Task: estimate the r2SCAN+rVV10 result for orthorhombic Cu2HgSnSe4 (space group Pmn21, #31).
Answer: energy of formation -0.3 eV/atom